When Cr on P's site in AgHgPO4 (space group Fdd2) is calculated with the study of a defect (r²SCAN, against HSE06's band edges), the defect's formation energy in mid-gap, under the growth that favours it is 1.55 eV.
When the (10-10) surface of Ti2Nb2SiC3 (space group P63/mmc) is calculated with r2SCAN meta-GGA, the work function is 4.0 eV.
When SrSb2 (space group P21/m, No. 11) is calculated with r²SCAN+rVV10, the density is 5.75 g/cm³, the energy above competing phases is -9 meV/atom, the cohesive energy is 3.31 eV/atom and the states at Fermi level is 0.04 per eV per atom.
When TaPt6Al (space group P4/mmm, No. 123) is calculated with r2SCAN meta-GGA, the density is 18.80 g/cm³, the energy above competing phases is 1 meV/atom, the cohesive energy is 6.47 eV/atom and the states at Fermi level is 0.16 per eV per atom.
When the ordered Cs0.25K0.75 (10-12) surface (space group P63/mmc, No. 194) is calculated with r²SCAN+rVV10, the work function is 2.2 eV.
We ran r2SCAN meta-GGA on a dilute Cd impurity in Ir3Si2 (space group P-3m1, No. 164) and found that its heat of solution of Cd is 2.18 eV, its heat of solution of Cd at saturation is 2.22 eV and its change of volume by one atom of Cd is 7.4 Å³.
We ran RPBE on Ru3Os2ZnSi4 (space group P4/mmm, No. 123) (remark: −0.64 eV on another face) and found that its adsorption energy of N by RPBE is -0.33 eV.
We ran r²SCAN+rVV10 on ordered Hf0.5Zr0.5S3 (space group Pm, No. 6) and found that its calculated band gap is 1.4 eV.
We ran r²SCANh on Ga24Ge5SiO48 (space group P2/m) and found that its calculated band gap is 4.1 eV.
When Pr3ErO6 (space group Ia-3) is calculated with r2SCAN meta-GGA (remark: 4f moments left out), the net magnetic moment is 0.0 μB/atom.
We ran r2SCAN meta-GGA on interstitial Be in Ti5NbC4 (space group C2/m) and found that its binding energy of one added Be atom is -1.17 eV, its volume that one added Be atom takes up is 8.0 Å³ and its change of the cell's net moment with one Be atom added is -2.97 μB.
We ran r2SCAN meta-GGA on Sm8Pd7CuSb16 (space group I-4m2, No. 119) (non-spin-polarized) and found that its formation energy is -0.9 eV/atom.
We ran r2SCAN meta-GGA on Bi2ZnO5 (space group Pbca, No. 61) and found that its shear modulus is 42 GPa and its Young's modulus is 111 GPa.
We ran r²SCAN+rVV10 on the ordered In0.75Al0.25As (210) surface (space group P-43m, No. 215) and found that its surface energy is 1.0 J/m2.
We ran r2SCAN meta-GGA on the RbCd4As3 (10-14) surface (space group R-3m, No. 166) and found that its ionization energy is 3.8 eV.
When the (11-1) surface of Ba6La2In4O15 (space group Cc) is calculated with r2SCAN meta-GGA (remark: with the H2O split), the adsorption energy of H2O is -2.63 eV.
When Bi2OSe2 (space group P4/nmm, No. 129) is calculated with rev-vdW-DF2, the volume is 24 Å³/atom.
We ran HSE06 hybrid DFT on Ba2MgN2 (space group I4/mmm, No. 139) and found that its calculated least direct gap is 0.53 eV and its calculated band gap with spin-orbit coupling is 0.46 eV.
When Ba2Rh2Sn (space group C2/c, No. 15) is calculated with r2SCAN meta-GGA, the root-mean-square Fermi velocity is 3.32 10⁵ m/s, the plasma frequency along a is 3.04 eV, the plasma frequency along b is 2.07 eV and the plasma frequency along c is 2.51 eV.
When TmNiGa4 (space group Cmcm, No. 63) is calculated with r2SCAN meta-GGA (remark: 4f moments left out), the net magnetic moment is 0.0 μB/atom.
We ran the study of adsorption in HSE06 (starting from r²SCAN's structures) on the Ti2PdCu2 (110) surface (space group Immm, No. 71) and found that its adsorption energy of Cl by HSE06 is -2.379 eV.
When MoAl15Bi8As8 (space group C2, No. 5) is calculated with HSE06 hybrid DFT, the calculated band gap is 0.6 eV.
When ordered TbGe0.25Si0.75 (space group Pmm2, No. 25) (anion: Ge) is calculated with r2SCAN meta-GGA, the energy of hydrolysis to GeH4 is -2.18 eV per H₂O.
When Na3Sr3Bi2P (space group P-62m, No. 189) is calculated with r²SCAN+rVV10, the formation energy is -0.9 eV/atom.
Experimentally, Zn2GeO4 (hexagonal, R-3) has a density of 4.82 g/cm³. When Zn2GeO4 (zinc germanate) (space group Pnma, No. 62) is calculated with r²SCAN+rVV10, the density is 4.94 g/cm³, the energy above competing phases is 63 meV/atom and the cohesive energy is 4.44 eV/atom.
When Mg2CdZn2Se5 (space group Imm2) is calculated with r²SCANh, the calculated band gap is 2.5 eV.
We ran the study of a defect (r²SCAN+rVV10, against HSE06's band edges) on the point defect Fe_In in BaIn2Se4 (space group Fddd, No. 70) and found that its defect's formation energy in mid-gap, under the growth that favours it is 0.36 eV.
Measurements on WC (P-6m2) find a work function of 4.3 eV (approximate value). When the hexagonal tungsten carbide (11-20) surface is calculated with DFT (PBEsol), the work function is 4.7 eV.
When NdCo9Si4 (space group I4/mcm, No. 140) is calculated with r2SCAN meta-GGA, the shear modulus is 79 GPa and the Young's modulus is 209 GPa.
When Na2TlSb4 (space group Pbam, No. 55) is calculated with r²SCAN+rVV10, the shear modulus is 12 GPa and the Young's modulus is 30 GPa.
When the (0001) surface of InSiS3 (space group P-31m) is calculated with r²SCAN+rVV10, the semilocal electron affinity is 4.76 eV and the semilocal ionisation energy is 6.38 eV.
We ran r2SCAN meta-GGA on Zr4Os2N (space group Fd-3m) and found that its formation energy is -0.9 eV/atom.